Calculated properties

We ran DFT (r2SCAN) on Ca3In2O6 (space group Pmc21) and found that its electron effective mass along a is 0.35 mₑ, its electron effective mass along [001] is 0.39 mₑ and its electron mass parallel to the b-axis is 0.42 mₑ.
We ran r²SCAN+rVV10 on monoclinic BaSr2CaSe4 (space group P2/m) and found that its m_e* at 2° from [10−1] is 0.44 mₑ and its electron mass transverse to that direction is 0.41 mₑ.